Calculated properties

[DFT (r2SCAN)] Sc35InSb18P18 (P3m1): bulk modulus = 84 GPa
[DFT (r2SCAN)] Hf₆CuN₄ (R3̄m, no. 166): formation enthalpy = -1.4 eV per atom
[r2SCAN+rVV10] Ac₅BaTe₈ (I4̄, no. 82): formation enthalpy = -1.9 eV per atom
[r2SCAN, against HSE06's band edges] molybdenum dinitride (MoN₂) (P6̄m2, no. 187), F_N defect: donor ionization energy = 0.93 eV, distance of the deepest charge transition level from the closer band edge = 0.33 eV